DFT results

With r2SCAN, we obtain for an N dangling bond (backed by three Ga) with added H near the interface of Al2SiO5 on GaN(0001) (1.3 Å into the GaN from interface 2, the N face, (000-1), of GaN against Al2SiO5) (remark: one site in one model; a lower structure may be missing; not checked against measurements) a binding energy (positive if bound) relative to interstitial H 5.1 Å into the GaN (Fermi level at the VBM of GaN) of 2.39 eV, a binding energy (positive if bound) relative to interstitial H 5.1 Å into the GaN (Fermi level at mid-gap of GaN) of 3.22 eV and a binding energy (positive if bound) relative to interstitial H 5.1 Å into the GaN (Fermi level at the CBM of GaN) of 2.83 eV.